Calculated properties

- Mg3BN3 (P4/mmm), Li on Mg's site, site 2h at 0.5 0.5 0.26, in the growth that favours it most: r²SCAN with HSE06 band edges (remark: further charges may be stable) formation energy with Fermi level in mid gap 0.52 eV
- monoclinic ZrO2 (P21/c), O vacancy, site 4e at 0.43 0.17 0.66, in the growth that favours it most: r²SCAN with HSE06 band edges (remark: further charges may be stable) formation energy with Fermi level in mid gap -1.32 eV
- Sr3Al2P4 (C2/c), Al vacancy, in the growth that favours it most: r²SCAN with HSE06 band edges (remark: further charges may be stable) formation energy with Fermi level in mid gap 2.26 eV
- Ba2NdSbO6 (R-3), interstitial H, in the growth that favours it most: r²SCAN with HSE06 band edges formation energy with Fermi level in mid gap 1.30 eV
- Cd3SeS2 (Fdd2, orthorhombic), F-on-S substitution, 8a site, fractional coordinates 0, 0, 0.63, growth limit where the defect forms most readily: r²SCAN+rVV10 with HSE06 band edges (remark: further charges may be stable) formation energy with Fermi level in mid gap 0.51 eV
- C10H8Cl4O6Pb (C2/c), H vacancy, site 8f at 0.23 0.42 0.75, in equilibrium with the phases into which the crystal would decompose: r²SCAN+rVV10 with HSE06 band edges formation energy with Fermi level in mid gap 1.08 eV
- Mg4CdS5 (I-4m2), N on S's site, site 4f at 0 0.5 0.65, in the growth that favours it most: r²SCAN with HSE06 band edges (remark: further charges may be stable) formation energy with Fermi level in mid gap 2.49 eV
- InAsS4 (I-4, tetragonal), native As interstitial, growth conditions giving the lowest defect formation energy: r²SCAN+rVV10 with HSE06 band edges (remark: further charges may be stable) formation energy with Fermi level in mid gap 1.85 eV
- Cu2MgSiTe3S (Cm), F on Te's site, site 4b at 0.13 0.24 0.74, in the growth that favours it most: r²SCAN+rVV10 with HSE06 band edges formation energy with Fermi level in mid gap 2.43 eV
- SnAu2K2S4 (P-1, triclinic), F-on-S substitution, 2i, frac. coords. 0.21 0.5 0.26, growth conditions minimizing the defect's E_form: r²SCAN+rVV10 with HSE06 band edges formation energy with Fermi level in mid gap 1.56 eV
- BiS2 (C2/m), interstitial H, in the growth that favours it most: r²SCAN+rVV10 with HSE06 band edges formation energy with Fermi level in mid gap 1.22 eV
- yttrium gallium garnet (Y3Ga5O12) (Ia-3d, cubic), antisite Y on the Ga sublattice, 16a site, fractional coordinates 0, 0, 0, growth limit where the defect forms most readily: r²SCAN with HSE06 band edges formation energy with Fermi level in mid gap 0.59 eV